Calculated properties

Q: What does LAK on r²SCAN geometries give for an O atom (neighbours In at 2.22 Å (which has 5 O), In at 2.22 Å (5 O), In at 2.23 Å (5 O), In at 2.25 Å (6 O); 2.55 Å from the defect) at an O vacancy holding one H (charge +1; as H on metal; the missing O was bonded to 4 In; nearest metals In at 2.0 Å, In at 2.2 Å, In at 2.4 Å, In at 2.6 Å and In at 3.3 Å) in amorphous In-Ga oxide (In:Ga = 3:1) (remark: such values missed their lab check; a learned potential made the glass)?
A: The quadrupole coupling C_Q of ¹⁷O is -1.96 MHz and the field-gradient asymmetry η is 0.59.

Task: estimate the BEEF-vdW on rescaled rev-vdW-DF2 geometries result for one Pd atom filling a single Ir vacancy 0.3 Å beneath the Al/Ir-terminated (110) facet of IrAl (remark: the same calculation in rev-vdW-DF2 missed its lab check on pure metals).
Answer: substitution energy (Pd taken from solid Pd, Ir returned to solid Ir) -0.25 eV and segregation energy (from the like site 4.4 Å deep, negative if this site is favored) -0.73 eV

Q: What does r²SCAN+rVV10 give for a single Ni atom adsorbed on Ti(0001) at a biaxial strain of −3% (remark: not checked against measurements; probably depends on the cell's size; the clean slab's structure differs between functionals)?
A: The hopping diffusion barrier in the easiest direction is 0.112 eV.

Task: estimate the LAK on r²SCAN geometries result for AlAs:Zn (F-43m, N_Zn = 6.8×10²⁰ cm⁻³, 3.12% of Al sites) (periodic array of neutral dopants, at the undoped r2SCAN lattice, no spin-orbit coupling) (remark: the same calculation in HSE06 missed its lab check).
Answer: optical effective mass (undoped host with as many holes in rigid bands) 0.568 m_e and unscreened plasma energy (undoped host with as many holes in rigid bands) 1.29 eV